First-principles data

[HSE06 + one-dimensional multiphonon theory] alpha-quartz SiO2 (space group P3221), N on O's site, net spin 2 μB at charge +1 and 1 μB at charge 0 (remark: such values missed their lab check badly, and real capture can be far faster): direct multiphonon-emission cross section for valence-band hole capture at 300 K, q = 0 = 3.5e-15 cm², direct multiphonon-emission cross section for valence-band hole capture at 150 K, q = 0 = 5.4e-15 cm², direct multiphonon-emission cross section for valence-band hole capture at 450 K, q = 0 = 2.6e-15 cm², direct multiphonon rate coefficient for hole capture at T = 300 K into the defect with initial charge q = 0 = 2e-08 cm³/s, apparent activation energy Eσ for hole capture at charge 0, from the cross-section near 300 K = -0.02 eV
[PBE0-D3(BJ)/SMD//B3LYP-D4] cleavage of the Si-N bond in Si(NH2)2F-NHSiH3 (a Si3N4 model cluster) by aqueous F⁻, microsolvated by 4 additional waters, etchant at 1 mol L⁻¹, second alternative to the lowest-energy path found, associative mechanism (remark: this method missed its lab check; ωB97M-V's Si-N barriers are far below those from measured etch rates): ΔG‡(25 °C, largest rise from reactants or any earlier minimum) = 85.3 kJ/mol
[HSE06 on r²SCAN geometries] amorphous 1:1:2 indium-gallium-zinc oxide, O atom (bonded to 1 In, 1 Ga and 2 Zn; 3.12 Å from the defect) at interstitial H (charge +1; as a hydroxyl; nearest metals Zn at 2.6 Å, In at 2.6 Å, In at 2.8 Å, Zn at 2.8 Å and Ga at 3.0 Å) (remark: such values missed their lab check; a learned potential made the glass): electric quadrupole coupling constant C_Q of the O-17 nucleus = 2.19 MHz
[HSE06] Dy-substituted wurtzite GaN (33.3% cation-site substitution), zero pressure, one Ga32Dy16N48 SQS (remark: not checked against measurements): lattice constant a = 3.405 Å, unit-cell edge c = 5.329 Å
[PBE0-D3(BJ)//ωB97X-D3(BJ)] gas-phase dissociation ZnCl(StBu) → Zn(StBu) + Cl (remark: not checked against measurements): D_0 = 4.44 eV
[r2SCAN] amorphous 1:3:6 indium-gallium-zinc oxide, O atom (bonded to 1 Ga and 3 Zn; 2.78 Å from the defect) at an O vacancy holding one H (charge +1; as H on metal; the missing O was bonded to 2 Ga and 1 Zn; nearest metals Ga at 1.8 Å, Zn at 2.3 Å, Ga at 2.3 Å, Zn at 3.1 Å and Ga at 3.1 Å) (remark: such values missed their lab check; a learned potential made the glass): electric quadrupole coupling constant C_Q of the O-17 nucleus = 2.15 MHz, quadrupolar asymmetry parameter ηQ = 0.83
[B2GP-PLYP-D3(BJ)//ωB97X-D3(BJ)] electron-induced dipolar dissociation of gaseous AuF2 into F⁻ and AuF⁺ (remark: not checked against measurements; an electronic state is unsure): 0 K thermochemical threshold energy = 10.57 eV
[r2SCAN] HfO2 (polar orthorhombic, No. 29) doped with Gd and Ta on 12.5% and 12.5% of the cation sites respectively, zero pressure, one Hf24Gd4Ta4O64 SQS: mean strain-clamped static permittivity, electronic plus ionic = 24.1, static dielectric constant along the long a axis at fixed strain = 20.8, ε22^S (static) = 26.7, εc at fixed strain (static, polar axis) = 24.9
[B2GP-PLYP-D3(BJ)//ωB97X-D3(BJ)] gas-phase DEA reaction IrHF3 + e⁻ → IrF3⁻ + H (remark: not checked against measurements; a ground state's spin is unsure): 0 K thermochemical threshold energy = -0.50 eV
[r²SCAN on r²SCAN+rVV10 geometries] amorphous SiBCN containing 8 atomic percent hydrogen (modeled as Si28B24N54C8H10), one H2 molecule, most stable site in a single supercell, center 2.82 Å from the nearest unperturbed host atom, shortest guest–host distance d(H–H) = 2.68 Å (remark: not checked against measurements; the glass is a bond-switching model; for the intact gas, which may also react with the glass): solution energy (relative to the free gas, negative if bound) = -0.07 eV
[r²SCAN-D4//ωB97X-D3(BJ)] the gas-phase ion-pair formation e⁻ + Zr(CH2SiMe3)Cl3 → ZrCl3⁻ + CH2SiMe3⁺ (rearranged) + e⁻ (remark: not checked against measurements; a ground state's spin is unsure): 0 K thermochemical threshold energy = 8.29 eV
[r²SCAN-D4//ωB97X-D3(BJ)] gas-phase dissociative ionization e⁻ + InMe(NH2)2 → InMe(NH2) + NH2⁺ + 2 e⁻ (remark: not checked against measurements): 0 K thermochemical threshold energy = 13.97 eV
[HSE06 on r²SCAN+rVV10 geometries] monoclinic (P21/c) Hf0.5Zr0.5O2 with V on 12.5% of the cation sites and N on 6.25% of the anion sites, stress-free, one quasi-random Hf14Zr14V4O60N4 cell (remark: not checked against measurements): total energy relative to the ferroelectric orthorhombic phase (Pca21) = -47.4 meV per formula unit
[rev-vdW-DF2] reaction Ru(dmbd)(CO)3* → Ru(dmbd)(CO)2* + CO* on Ru(0001) precovered with 1.3 dmbd per nm², 1.59 nm² cell, dmbd: 2,3-dimethylbutadiene (remark: this method missed its lab check on clean surfaces' barriers): apparent activation barrier, referenced to the gas-phase reactant = -3.56 eV, coverage-induced shift of the transition-state energy from its clean-surface value, both relative to the gas phase = 0.00 eV
[a mean-field microkinetic model on optB88-vdW//rev-vdW-DF2 (worse than guessing on published processes)] thermal ALD of Mo on Mo(321) from Mo(CO)6, then N2H4, doses: 10 Pa for 2 s then 100 Pa for 10 s, with 5 s purges (remark: this model missed its lab check; every site acts as a step edge in the model; the model has no sink for the precursor's carbon, so any that stays limits growth; saturation is unsure, as dense layers rebuild the surface; unlimited, CVD-like growth from an endless supply of gas, with solid C favoured; the precursor alone deposits more if its residues can form a compound; not yet steady): net Mo growth per cycle at 100 °C = 0.21 atoms/nm²
[CCSD(T)//ωB97X-D3(BJ)] gas-phase ion-pair formation e⁻ + OSiMe3 → SiMe3⁺ + O⁻ + e⁻, parent molecule: trimethylsiloxyl radical (remark: not checked against measurements): 0 K thermochemical threshold energy = 9.76 eV
[B3LYP-D4/C-PCM] first intermediate in the aqueous cleavage of the Si-N bond of Si(NH2)F2-NHSiH3 (a cluster model of silicon nitride) by acid hydrolysis with H3O⁺, 3 further explicit waters, etchant at 1 mol/L, associative path; at this point: adduct: Si–N_LG distance (LG: leaving group) = 1.706 Å, Si–O distance to the incoming group = 1.721 Å, angle between the newly formed bond and the leaving-group bond = 123 degrees
[RPBE//rev-vdW-DF2] elementary step CH3CO* → CH3C* + O* on CH3C-precovered Rh(111) (6.0 CH3C/nm²), slab cell with a surface area of 1.01 nm²: activation energy from the adsorbed reactant = 1.91 eV, reverse activation barrier from the separately adsorbed products = 1.75 eV, coverage-induced shift of the transition-state energy from its clean-surface value, both relative to the gas phase = 1.08 eV
[r²SCAN on HSE06 geometries] α-Al2O3 (space group R-3c), C substitutional on O, charge +3, spin 1/2, about C1 symmetry, nucleus: Al with 5 O at 1.85 to 1.97 Å and 1 C at 2.18 Å, 2.18 Å from the atom with the most spin: quadrupole coupling constant CQ(²⁷Al) = 4.97 MHz, Voronoi spin population of the atom = 0.027 electrons
[PBE0-D3(BJ)//ωB97X-D3(BJ)] the gas-phase dissociative electron attachment e⁻ + CF3OCH3 → CF3OCH2 + H⁻, parent molecule: methyl trifluoromethyl ether (remark: not checked against measurements): 0 K thermochemical threshold energy = 3.53 eV
[HSE06 on r²SCAN geometries] amorphous oxide of In and Zn in the atomic ratio 1:1, In atom (bonded to 5 O; 2.51 Å from the defect) at interstitial H (charge -1; as H on metal; nearest metals In at 1.8 Å, Zn at 1.9 Å, In at 2.5 Å, In at 2.8 Å and Zn at 2.8 Å) (remark: such values missed their lab check, which had only other elements; a learned potential made the glass; usually not the lowest form at this charge): QCC C_Q for In-115 = 123 MHz
[HSE06 ΔSCF] SiO2 on Si(110) (model 2), O atom (bonded to 2 Si at 1.63 Å with an angle of 151°; 3.5 Å from the defect's centre; 0.1 Å into the amorphous SiO2 from the interface) at a Si dangling bond (backed by three Si, a centre of the Pb family) (charge +1; 1.5 Å into the Si from the interface) in a stack (remark: atoms' shifts narrowly missed their lab check; one small model of the interface): change in the same atom's O 1s binding energy on introducing the defect = 0.45 eV
[ωB97M-V//ωB97X-D3(BJ)] gaseous Mg(NH2)2, name: diamidomagnesium: E(cation, optimized) − E(cation, neutral geometry) = -0.22 eV
[PBE0-D3(BJ)/SMD//B3LYP-D4] aqueous cleavage of the B-N bond of B(OH)2-NHB(NH2)2 (a cluster model of boron nitride) by F⁻, with 3 extra explicit water molecules and 1 M etchant, via an associative route (remark: this method missed its lab check): complexation free energy at 25 °C (reactant complex minus separated reactants) = 21.2 kJ/mol, Gibbs free energy of the first transition state (B-F bond formation) relative to the separated reactants at 25 °C = 72.1 kJ/mol, free energy of intermediate 1 (adduct) at 25 °C with respect to the separated reactants = 50.6 kJ/mol, ΔG‡(TS2, H transfer) measured from the separated reactants at 25 °C = 65.1 kJ/mol, second-intermediate free energy referenced to the free reactants (adduct, 25 °C) = 58.4 kJ/mol, relative Gibbs energy of the third transition state (hydrogen transfer, 25 °C, separated reactants = 0) = 66.7 kJ/mol